| formula | space group | system | theory | remark | result |
|---|---|---|---|---|---|
| B3 AlP | - | Pb at the Al position, 1 out of 16 | PW91 | doubtful | net spin magnetisation per cell 0.916 μB |
| monoclinic SiO$_{2}$ | #5 | neutral Cu interstitial, periodic cell with 36 atoms | RPBE | - | net spin magnetisation per cell 1 μB; largest local magnetic moment (spin contribution) 0.611 μB |
| tetragonal Li$_{3}$BN$_{2}$ | #141 | Si at the N position, 1 out of 8 | DFT (r2SCAN) | doubtful: the moment doesn't fit the electron count, so bands are partly filled on this k-mesh | net spin magnetisation per cell 0.500 μB; largest local magnetic moment (spin contribution) 0.109 μB |
| GeSi3O8 | P2/m | neutral Si vacancy (site 2 of 2), 48-atom cell | DFT-PBE | doubtful: the moment doesn't fit the electron count, so bands are partly filled on this k-mesh | net spin magnetisation per cell 3.02 μB; largest local magnetic moment (spin contribution) 0.316 μB |
| 3R-RhAgO$_{2}$ | - | Mn at the Ag position, 25% Mn doping | DFT-PBE | doubtful: the moment doesn't fit the electron count, so bands are partly filled on this k-mesh | net spin magnetisation per cell 4.288 μB; largest local magnetic moment (spin contribution) 3.947 μB |
| tetragonal Cu$_{2}$SrO$_{2}$ | #141 | Co at the Cu position, 25% Co doping | LAK | - | net spin magnetisation per cell 2 μB; largest local magnetic moment (spin contribution) 1.970 μB |
| Ge6Si | C2/m | neutral Ge vacancy (site 5 of 6), 42-atom cell | DFT-PBE | doubtful | net spin magnetisation per cell 0.379 μB; largest local magnetic moment (spin contribution) 0.053 μB |
| tetragonal AuKF$_{4}$ | #140 | neutral F-site vacancy, periodic cell with 24 atoms | r2SCAN+rVV10 | - | net spin magnetisation per cell 1 μB; largest local magnetic moment (spin contribution) 0.542 μB |
| cubic Ca$_{2}$Ge | - | neutral Ca self-interstitial, periodic cell with 48 atoms | DFT (LDA) | doubtful: the moment doesn't fit the electron count, so bands are partly filled on this k-mesh | net spin magnetisation per cell 0.946 μB; largest local magnetic moment (spin contribution) 0.016 μB |
| orthorhombic Ti$_{2}$LaKO$_{6}$ | #38 | N at the O position (site 3 of 3), 1 out of 18 | PBE+U | - | net spin magnetisation per cell 1 μB; largest local magnetic moment (spin contribution) 0.779 μB |
| trigonal MgCdTe$_{2}$ | #156 | neutral Mg-site vacancy, periodic cell with 36 atoms | DFT-PBEsol | doubtful | net spin magnetisation per cell 0.482 μB; largest local magnetic moment (spin contribution) 0.044 μB |
| hexagonal Al$_{2}$SeS | #187 | P at the Se position, 12.5% P doping | revPBE+D3(BJ) | doubtful | net spin magnetisation per cell 0.923 μB |
| rhombohedral Zn$_{3}$SO$_{6}$ | #146 | Cu at the Zn position (site 3 of 3), 1 out of 12 | revPBE | - | net spin magnetisation per cell 1 μB; largest local magnetic moment (spin contribution) 0.541 μB |
| rhombohedral Ga$_{2}$MgO$_{4}$ | #160 | neutral Mg-site vacancy (4-fold site), periodic cell with 28 atoms | DFT-PBEsol | - | net spin magnetisation per cell 2 μB; largest local magnetic moment (spin contribution) 0.450 μB |
| rhombohedral FeBiO$_{3}$ | #161 | neutral Bi-site vacancy, periodic cell with 30 atoms | DFT (LDA) | - | net spin magnetisation per cell 1 μB; largest local magnetic moment (spin contribution) 3.836 μB |
| tetragonal Ti$_{2}$PbSrO$_{6}$ | #99 | Cl at the O position (4-fold site), 16.7% Cl doping | LDA+U | - | net spin magnetisation per cell 1 μB; largest local magnetic moment (spin contribution) 0.874 μB |
| rhombohedral BiLi$_{7}$O$_{6}$ | #146 | F at the O position (5-fold site), 1 out of 12 | DFT-PBE | - | net spin magnetisation per cell 0.994 μB; largest local magnetic moment (spin contribution) 0.177 μB |
| TiO$_{2}$-II | #60 | Cl at the O position, 1 out of 16 | DFT-PBEsol | - | net spin magnetisation per cell 0.954 μB; largest local magnetic moment (spin contribution) 0.179 μB |
| TiSi4C5 | R3m | neutral C vacancy (site 4 of 5), 40-atom cell | DFT (r2SCAN) | doubtful: the moment doesn't fit the electron count, so bands are partly filled on this k-mesh | net spin magnetisation per cell 1.128 μB; largest local magnetic moment (spin contribution) 0.243 μB |
| rhombohedral LiCl | #166 | Pb at the Li position, +1% biaxial strain in the (111) plane, 1/16 doping | optB86b-vdW | - | net spin magnetisation per cell 1 μB; largest local magnetic moment (spin contribution) 0.433 μB |
| half-Heusler CoTiSb | #216 | neutral H interstitial, periodic cell with 24 atoms | DFT (r2SCAN) | doubtful: the moment doesn't fit the electron count, so bands are partly filled on this k-mesh | net spin magnetisation per cell 0.774 μB; largest local magnetic moment (spin contribution) 0.135 μB |
| CdZnO2 | Pmm2 | neutral Cd vacancy, under +1% of biaxial strain in the (100) plane (on the ordered crystal's own axes), 32-atom cell | DFT (r2SCAN) | - | net spin magnetisation per cell 2 μB; largest local magnetic moment (spin contribution) 0.313 μB |
| NaBaBi | P31m | neutral Bi vacancy (next to 6 Ba and 3 Na), 27-atom cell | HSEsol | doubtful | net spin magnetisation per cell 1 μB |
| orthorhombic ZnBa$_{2}$N$_{2}$ | #71 | C at the N position, -1% equibiaxial strain parallel to (100), C doping level 10% | PBE+D3(BJ) | - | net spin magnetisation per cell 1 μB; largest local magnetic moment (spin contribution) 0.270 μB |
| HFeSe2 | Pnnm | Mg substituting for Fe, under +0.8% of biaxial strain in the (001) plane (on the ordered crystal's own axes), 25% Mg | DFT-PBEsol | - | net spin magnetisation per cell 3.497 μB; largest local magnetic moment (spin contribution) 1.172 μB |
| monoclinic Ga$_{3}$AsSb$_{2}$ | #8 | neutral Ga-site vacancy (next to 1 As and 3 Sb), periodic cell with 30 atoms | DFT-PBE | doubtful | net spin magnetisation per cell 0.495 μB; largest local magnetic moment (spin contribution) 0.072 μB |
| rhombohedral SnAl$_{2}$PbO$_{6}$ | #146 | P at the O position (site 1 of 2), 8.33% P doping | DFT-PBEsol | - | net spin magnetisation per cell 1 μB; largest local magnetic moment (spin contribution) 0.235 μB |
| hexagonal Al$_{2}$Bi$_{2}$Cu$_{2}$S$_{3}$Cl$_{8}$ | #176 | Pb at the Bi position, 1 out of 4 | DFT (LDA) | doubtful | net spin magnetisation per cell 0.142 μB; largest local magnetic moment (spin contribution) 0.034 μB |
| trigonal GaInN$_{2}$ | #156 | neutral In-site vacancy, periodic cell with 36 atoms | DFT-PBEsol | - | net spin magnetisation per cell 3 μB; largest local magnetic moment (spin contribution) 0.474 μB |
| trigonal In$_{3}$P$_{2}$As | #156 | neutral P-site vacancy (site 2 of 2), periodic cell with 24 atoms | DFT-PBEsol | doubtful: the moment doesn't fit the electron count, so bands are partly filled on this k-mesh | net spin magnetisation per cell 0.756 μB; largest local magnetic moment (spin contribution) 0.035 μB |
| Hf2GeSiO8 | I-4 | neutral Hf vacancy (site 1 of 2), 24-atom cell | DFT-PBE | - | net spin magnetisation per cell 4 μB; largest local magnetic moment (spin contribution) 0.573 μB |
| tetragonal Ge$_{5}$SiN$_{8}$ | #82 | neutral Ge-site vacancy (site 1 of 2), periodic cell with 28 atoms | DFT-PBEsol | - | net spin magnetisation per cell 4 μB; largest local magnetic moment (spin contribution) 0.259 μB |